Simulation summary

Crystal  Space group  Functional  Remark  Energy of mixing ΔE_mix (reference states: Au3Sn2Sb2 and Ag3Sn2Sb2, both in space group C2/m) [meV per atom]
Ag3Au3Sn4Sb4  P-1  PBEsol  doubtful: a label or description may not fit the structure that was computed  0.339
AgAu5Sn4Sb4  P-1, #2  PET-MAD-S 1.6 (machine-learned potential)  doubtful: a label or description may not fit the structure that was computed  -2.761